We ran PBE on the neutral Se_{Te} defect (site 2 of 4) in Zn3SeTe2 [P3m1, trigonal] (36-atom cell, from the pure elements) (remark: doubtful: it includes the strain energy of another functional's geometry) and found that its E_form is -0.52 eV.
When Mg2SnSiO6 [R3, rhombohedral] is calculated with PBEsol, the me* is 0.38 m0.
We ran PBEsol on Sb substituting for Ge in GeFe2O4 [I41/amd] (1 in 4) and found that its electronic DOS in a window of about ±0.4 eV centered on the Fermi energy is 0.503 states/eV per atom, its spin polarization around the Fermi energy is -84.35 %, its net spin magnetisation per cell is 31.97 μB and its max. atomic spin moment ms is 3.564 μB.
When the (100) surface of IrPtGe2 [Pmn21] (9.1 Å film) is calculated with LDA, the mean nearest-neighbour (NN) spacing is 2.429 angstrom, the height difference between the highest and lowest nuclei in the film is 7.385 angstrom and the shortest interatomic distance is 2.383 angstrom.
When Al2PAs [Pm] is calculated with TPSS (remark: doubtful: it includes the strain energy of another functional's geometry), the ΔHf is -0.56 eV atom⁻¹.
When a two-dimensional crystal of W3MoS6Se2 [Cm, monoclinic] (1 layer) is calculated with PBE+D3(BJ) (remark: doubtful), the E_vac − E_VBM is 5.78 eV.
We ran PBEsol+U on β-CrPO4 [Cmcm, orthorhombic] (remark: not the ground state) and found that its calculated largest energy gap near the Fermi level is 1.403 eV and its calculated ε(lowest unoccupied) − ε(highest occupied) is 1.403 eV.
We ran PBE on Na4ZrCO6 [C2, monoclinic] and found that its atomic volume is 14.8 Å^3/atom.